crystal & space group & case & theory & remark & result & experiment \\
\hline
Cu5 La2 Ni5 & No. 47 & - & GGA-PBE & - & V/N 15 Å³/atom & - \\
Ge5 N8 Sn1 & No. 166 & -0.8% biaxial strain in the (11-20) plane & PBE+D3(BJ) & - & calculated VBM–CBM gap 1.5 eV & - \\
cubic perovskite SrZrO$_{3}$ & - & +3% biaxial strain in the (111) plane, other dimensions held & GGA-PBE & - & calculated VBM–CBM gap 3.0 eV & - \\
Al1 In1 P1 Sb1 & No. 25 & +4.5% shear strain between [010] and [100] & GGA-PBEsol & doubtful: the gap is so narrow that the bands may be crossed or inverted & calculated VBM–CBM gap 0.1 eV & - \\
La1 O8 Ta2 Y1 & No. 5 & +0.75% biaxial strain in the (001) plane & SevenNet-0 (machine-learned potential) & - & V/N 13 Å³/atom & - \\
Au4 In3 Sn1 & No. 25 & -3.6% uniaxial strain along [001], other dimensions held & GGA-PBE & - & mean NN distance 2.766 Å; smallest first-neighbour distance of gold 2.756 Å; first-shell Au bond distance (max.) 3.094 Å & - \\
Bi2 O6 Sn1 Zn1 & No. 8 & - & GGA-PBE & - & mean Zn-site bond distance (CN = 3) 2.000 Å & - \\
Mn2 Sb1 & No. 129 & spins alternating (110) planes & WC & - & magnetization M 0.5 μB/atom & Mn2 Sb1 (P4/nmm): saturation moment per atom 0.627 μB (0 K, absolute saturation) \\